crystal  space group  theory  result
C₁₁H₁₅NO₇S₂V  #2  r²SCAN+rVV10  nearest neighbours (H–C) 1.08 Å; nearest neighbours (C–O) 1.23 Å; nearest neighbours (N–C) 1.32 Å; nearest neighbours (O–S) 1.54 Å; nearest neighbours (V–O) 1.61 Å
Cr₂ZrSbO₈  #65  r²SCAN+U  volume 11.0 Å³/atom